According to harmonic transition-state theory on RPBE//rev-vdW-DF2, the reaction of adsorbed N$_2$H$_4$ with adsorbed Cl to give adsorbed NH$_2$NH and adsorbed HCl on Rh(211) pre-covered with 5.6 Cl atoms per nm² (slab area 1.07 × 10⁻¹⁴ cm² per cell) has a log₁₀(k$_1$/s⁻¹), forward step, per site with θ = 1 for each adsorbed reactant, T = 200 °C of -2.2, a log₁₀(k$_1$/s⁻¹), forward step, per site with θ = 1 for each adsorbed reactant, T = 300 °C of 0.6, a log₁₀(k$_1$/s⁻¹), forward step, per site with θ = 1 for each adsorbed reactant, T = 400 °C of 2.5 and a log10 of the reverse rate coefficient in s⁻¹ per surface site at 300 °C, for unit coverages of the reacting species of 6.5.
According to harmonic transition-state theory on RPBE//rev-vdW-DF2, the reaction SiH3N(CH3)2* → N(CH3)2* + SiH3* on Si-terminated tetragonal WSi2(112) precovered with 4.0 N(CH3)2 per nm² (slab area 1.24 × 10⁻¹⁴ cm² per cell) (remark: only an estimate, as no saddle converged; may be too fast, as any rise to the separated fragments isn't counted; the reactant is unbound in this method, so this means little) has a log10 of the forward rate coefficient in s⁻¹ at 200 °C of -24.6, a log10 of the forward rate coefficient in s⁻¹ at 300 °C of -18.5 and a log10 of the forward rate coefficient in s⁻¹ at 400 °C of -14.3.
According to harmonic transition-state theory on RPBE//rev-vdW-DF2, the surface reaction HCOOH_ads → COOH_ads + H_ads on Ir(211) with 1.8 × 10¹⁴ cm⁻² of preadsorbed CH$_2$CHCH$_2$ (slab area 1.09 × 10⁻¹⁴ cm² per cell) has a log10 of the forward rate coefficient in s⁻¹ at 200 °C of 11.7, a log10 of the forward rate coefficient in s⁻¹ at 300 °C of 11.9, a log10 of the forward rate coefficient in s⁻¹ at 400 °C of 12.1 and a log10 of the reverse rate coefficient in s⁻¹ per surface site at 300 °C, for unit coverages of the reacting species of 2.3.
At the harmonic transition-state theory on optB88-vdW//rev-vdW-DF2 level, the reaction of adsorbed Ru(CO)$_5$ with adsorbed O to give adsorbed Ru(CO)$_4$ and adsorbed CO$_2$ on Ru(0001) pre-covered with 5.0 O atoms per nm² (slab area 1.59 × 10⁻¹⁴ cm² per cell) (remark: the same calculation in rev-vdW-DF2 missed its lab check on clean surfaces' barriers; a ligand is bound by another atom than usual; an adsorbed state may be short-lived; the barrier may be far too high, as the path may not begin at the reactant's lowest pose; may be too fast, as any rise to the separated fragments isn't counted) shows a log₁₀(k$_1$/s⁻¹), forward step, per site with θ = 1 for each adsorbed reactant, T = 200 °C of -9.9, a log₁₀(k$_1$/s⁻¹), forward step, per site with θ = 1 for each adsorbed reactant, T = 300 °C of -5.7 and a log₁₀(k$_1$/s⁻¹), forward step, per site with θ = 1 for each adsorbed reactant, T = 400 °C of -2.8.
At the harmonic transition-state theory on optB88-vdW//rev-vdW-DF2 level, hydrogen transfer from cyclo[C(CH$_3$)CH$_2$CH$_2$CH$_2$CH]* to the Si-terminated ZrSi$_2$(021) surface (axes c < a < b), giving cyclo[C(CH$_3$)CH$_2$CH$_2$CHCH]* + H* (remark: the same calculation in rev-vdW-DF2 missed its lab check on barriers) shows a log10 of the forward rate coefficient in s⁻¹ at 200 °C of 3.9, a log10 of the forward rate coefficient in s⁻¹ at 300 °C of 5.5, a log10 of the forward rate coefficient in s⁻¹ at 400 °C of 6.7, a log10 of the reverse rate coefficient in s⁻¹ per surface site at 300 °C, for unit coverages of the reacting species of 2.1 and a log10 of the reaction probability per incident gas molecule at 300 °C of -3.5.
At the harmonic transition-state theory on RPBE//rev-vdW-DF2 level, the reaction Co(tmeda)Cl2* + Si* → Co(tmeda)Cl* + SiCl* on Si-terminated CoSi2(111) (tmeda: tetramethylethylenediamine) (remark: the barrier may be too low, as DFT didn't follow the whole path; a lower minimum lies just before the saddle) shows a log₁₀(k$_1$/s⁻¹), forward step, per site with θ = 1 for each adsorbed reactant, T = 200 °C of 9.9, a log₁₀(k$_1$/s⁻¹), forward step, per site with θ = 1 for each adsorbed reactant, T = 300 °C of 10.1 and a log₁₀(k$_1$/s⁻¹), forward step, per site with θ = 1 for each adsorbed reactant, T = 400 °C of 10.2.
At the harmonic transition-state theory on RPBE//rev-vdW-DF2 level, the reaction Ni(EtCp)2* → Ni(cyclo[C(CHCH3)CHCHCHCH])(EtCp)* + H* on Al/Ni-terminated NiAl(110) precovered with 11.0 H per nm² (1.64 nm² cell) (remark: may be too fast, as any rise to the separated fragments isn't counted; the reactant is unbound in this method, so this means little) shows a log10 of the forward rate coefficient in s⁻¹ at 200 °C of -1.0, a log10 of the forward rate coefficient in s⁻¹ at 300 °C of 1.3 and a log10 of the forward rate coefficient in s⁻¹ at 400 °C of 3.0.
According to harmonic transition-state theory on optB88-vdW//rev-vdW-DF2, iodine transfer from adsorbed SiHI to the Si-terminated HfSi(210) surface (b < c < a setting) to form adsorbed SiH (remark: the same calculation in rev-vdW-DF2 missed its lab check on barriers) has a log10 of the forward rate coefficient in s⁻¹ at 200 °C of 11.9, a log10 of the forward rate coefficient in s⁻¹ at 300 °C of 12.0, a log10 of the forward rate coefficient in s⁻¹ at 400 °C of 12.1 and a log10 of the reverse rate coefficient in s⁻¹ per surface site at 300 °C, for unit coverages of the reacting species of 11.2.
According to harmonic transition-state theory on rev-vdW-DF2, HCN(ads) → CH(ads) + N(ads) on NbSi$_2$(10-12) (Si termination, Cl precoverage 3.9 nm⁻²) (slab area 1.53 × 10⁻¹⁴ cm² per cell) (remark: this method missed its lab check on clean surfaces' barriers; the barrier may be far too high, as the path may not begin at the reactant's lowest pose) has a log10 of the forward rate coefficient in s⁻¹ at 200 °C of 1.3, a log10 of the forward rate coefficient in s⁻¹ at 300 °C of 3.4, a log10 of the forward rate coefficient in s⁻¹ at 400 °C of 4.9 and a log10 of the reverse rate coefficient in s⁻¹ per surface site at 300 °C, for unit coverages of the reacting species of -6.0.
According to harmonic transition-state theory on RPBE//rev-vdW-DF2, *N$_{2}$H$_{4}$ → *NH$_{2}$NH + *H on CO*-precovered Mo(110), 7.1 CO* nm⁻² (1.12 nm² cell) has a log10 of the forward rate coefficient in s⁻¹ at 200 °C of 6.5, a log10 of the forward rate coefficient in s⁻¹ at 300 °C of 7.7, a log10 of the forward rate coefficient in s⁻¹ at 400 °C of 8.6 and a log10 of the reverse rate coefficient in s⁻¹ per surface site at 300 °C, for unit coverages of the reacting species of 0.7.
At the harmonic transition-state theory on rev-vdW-DF2 level, the reaction Cu(hfac)(cod)* → Cu(hfac)* + cod* on Al-terminated θ-CuAl2(001) precovered with 13.7 H per nm² (1.83 nm² cell, cod: 1,5-cyclooctadiene, hfac: hexafluoroacetylacetonate) (remark: this method missed its lab check on clean surfaces' barriers; the surface itself rearranges; the layer rearranges into a higher form than its reference, and a lower one may exist; an adsorbed state may be short-lived; it may split as it lands; the barrier may be too high, as the path starts above the reactants' lowest state; may include a further rebuilding of the surface; the path may rise further; only an estimate, as no saddle converged; may be too fast, as any rise to the separated fragments isn't counted; further bonds break past the saddle) shows a log10 of the forward rate coefficient in s⁻¹ at 200 °C of 1.4, a log10 of the forward rate coefficient in s⁻¹ at 300 °C of 3.4 and a log10 of the forward rate coefficient in s⁻¹ at 400 °C of 4.8.
At the harmonic transition-state theory on rev-vdW-DF2 level, the surface step Si$_3$H$_8$(ads) → SiH$_3$SiH$_2$(ads) + SiH$_3$(ads) on Co/Si-terminated CoSi(100) with a preadsorbed CO coverage of 3.4 nm⁻² (slab area 1.17 × 10⁻¹⁴ cm² per cell) (remark: this method missed its lab check on clean surfaces' barriers; it may split as it lands; the barrier may be too low, as DFT didn't follow the whole path) shows a log10 of the forward rate coefficient in s⁻¹ at 200 °C of 6.5, a log10 of the forward rate coefficient in s⁻¹ at 300 °C of 7.7 and a log10 of the forward rate coefficient in s⁻¹ at 400 °C of 8.5.
At the harmonic transition-state theory on optB88-vdW//rev-vdW-DF2 level, the surface step Ti(CH$_3$)Cl$_3$* + H* → TiCl$_3$* + CH$_4$* on the Si-terminated (111) surface of C54 TiSi$_2$ with 17.6 pre-adsorbed H per nm² (slab area 1.36 × 10⁻¹⁴ cm² per cell) (remark: the same calculation in rev-vdW-DF2 missed its lab check on clean surfaces' barriers; the surface itself rearranges; the layer rearranges into a higher form than its reference, and a lower one may exist; it may split as it lands; the layer has a lower arrangement that the search missed; the barrier may be far too high, as the path may not begin at the reactant's lowest pose; the search may have missed a lower arrangement of the layer; may include a further rebuilding of the surface; may be too fast, as any rise to the separated fragments isn't counted) shows a log₁₀(k$_1$/s⁻¹), forward step, per site with θ = 1 for each adsorbed reactant, T = 200 °C of -0.9, a log₁₀(k$_1$/s⁻¹), forward step, per site with θ = 1 for each adsorbed reactant, T = 300 °C of 1.7 and a log₁₀(k$_1$/s⁻¹), forward step, per site with θ = 1 for each adsorbed reactant, T = 400 °C of 3.6.
At the harmonic transition-state theory on rev-vdW-DF2 level, the reaction vtms* → Si(CH3)3* + CH2CH* on Al/Cu-terminated η2-CuAl(001) (axes b < c < a) (vtms: vinyltrimethylsilane, SiC5H12) (remark: this method missed its lab check on barriers) shows a log10 of the forward rate coefficient in s⁻¹ at 200 °C of -4.9, a log10 of the forward rate coefficient in s⁻¹ at 300 °C of -1.7, a log10 of the forward rate coefficient in s⁻¹ at 400 °C of 0.5, a log10 of the reverse rate coefficient in s⁻¹ per surface site at 300 °C, for unit coverages of the reacting species of 3.7 and a log10 of the reaction probability per incident gas molecule at 300 °C of -5.5.